Simulation summary

Formula, Space group, Method, Enthalpy of formation [eV per atom], expt.
Ba1 La2 O5 Pd1, #127, r2SCAN, -2.90, -
Hf2 Mg7 Ni2, #65, r2SCAN, -0.15, -
HfZrS6, Pm, optB86b-vdW, -1.31, -
Mg2SiO4, Fd-3m, r2SCAN0, -3.08, "formation enthalpy = -2133 kJ/mol (γ, 298 K)"